Simulation summary

r²SCAN+rVV10 run on Sc3SnO [P4/mbm] finished: E_f = -1.68 eV atom⁻¹